* Al₃Zn₂Ca₂ [#12]: r2SCAN meta-GGA mean Bader basin volume V_Bader of Ca 14.7 Å³, mean Bader basin volume V_Bader of Zn 25.5 Å³, mean Bader basin volume V_Bader of Al 21.3 Å³
* silicon ditelluride [#72]: r2SCAN+rVV10 b-axis electron effective mass 0.33 m_e, c-axis electron effective mass 0.41 m_e, electron m* (∥ a) 0.45 m_e